[HSE06] RbAsS₃ (Immm) (remark: doubtful): harmonic average of the effective mass of holes over crystal directions = 1.189 m_0
[PBEsol] Mn₆AlGe (manganese aluminum germanide) (P6̄m2) (remark: not the ground state): stiffness matrix element C44 = 32.22 GPa, largest local spin magnetic moment μ_spin = 1.322 μB
[vdW-DF3-opt2] Al4As3Sb (P-4m2): atomic volume = 24.7 Å³/atom
[r2SCAN] ordered Ba₀.₅Sr₀.₅Al₂S₂Se₂ (C222): atomic volume = 26.5 Å³/atom